First-principles data

At the harmonic transition-state theory on RPBE//rev-vdW-DF2 level, the dissociation of adsorbed SiBr3CH3 into adsorbed SiBr3 and CH3 on Si-terminated hexagonal MoSi2(10-11) (remark: the reactant is unbound in this method, so this means little) shows a log10(kf/s⁻¹) at 200 °C of -5.7, a log10(kf/s⁻¹) at 300 °C of -2.4 and a log10(kf/s⁻¹) at 400 °C of -0.1.
At the DFT-PBEsol level, a single Cu adatom at an A-type step on Cu(111) with Co in every other edge site (remark: the added element's arrangement is assumed) shows a ΔE(terrace → step foot) of -0.776 eV.
According to r2SCAN ΔSCF on HSE06 geometries, an Al atom (bonded to 3 O at 1.79 to 1.86 Å and 1 Al at 2.63 Å; 1.6 Å from the defect's centre; 4.7 Å into the amorphous Al2O3 from the interface) at an O vacancy (charge 0; 5.4 Å into the amorphous Al2O3 from the interface) in a stack of amorphous-Al2O3/β-Ga2O3(-201) stack (remark: atoms' shifts narrowly missed their lab check; one small model of the interface; the glass has partly ordered; the frozen core made Al's shifts 12% off in test molecules) has an Al 2p chemical shift from the average binding energy in the bulk-like region of the amorphous Al2O3 in the absence of the defect of -1.21 eV.
At the PBE0-D3(BJ)//ωB97X-D3(BJ) level, the gas-phase ion-pair formation e⁻ + iBu → C3H6⁺ + CH3⁻ + e⁻ (parent molecule: isobutyl radical) (remark: not checked against measurements) shows a thermochemical threshold at 0 K of 10.50 eV.
According to HSE06 ΔSCF on r2SCAN geometries, a Ga atom (with a share of the trapped electrons; neighbours O at 1.92, 1.93, 1.95 and 2.02 Å; nearest metal Zn at 3.07 Å; 1.85 Å from the defect) at an O vacancy (charge 0; the missing O was bonded to 3 In and 1 Ga; nearest metals Ga at 1.8 Å, In at 2.0 Å, In at 2.3 Å, In at 2.6 Å and Ga at 3.6 Å) in InGaZnO4 in the amorphous phase (remark: not checked against measurements; a learned potential made the glass; it may ionize in a larger cell) has a Ga 2p core-level shift (CLS) from the mean Ga binding energy in the pristine film of -0.27 eV.
According to DD-r2SCAN, B on Si's site next to interstitial Mn in diamond cubic Si (Fd-3m) (in its lowest form at each charge) has a transition level ε(0/1+) measured from the VBM of 0.65 eV, a dε(+1/0)/dP, referenced to the VBM of -22 meV/GPa and a rate of change with pressure of EC − ET for the (+1/0) level of 5 meV/GPa.
According to r2SCAN+rVV10, ZrO2:Ti (6.25 cat%) in the monoclinic P21/c phase (polar-phase (111) in-plane lattice, ε∥ = -1%, this phase in its lowest-energy epitaxial orientation, single quasirandom Zr30Ti2O64 supercell) (remark: the monoclinic phase is strongly distorted) has a crystal density of 5.729 g/cm³ and an effective polar optical phonon frequency of 309 cm^-1.
According to PBE0-D3(BJ), gaseous [CdI2]2 has an electric dipole moment of 0.03 D, a highest occupied molecular orbital (HOMO) energy of -7.51 eV, a theoretical HOMO/LUMO gap, ΔEH-L of 5.08 eV, an E_ZPE of 7.0 kJ/mol, a S⦵(298 K) of 497 J/(mol K) and an ω of the strongest IR band (harmonic) of 217 cm^-1.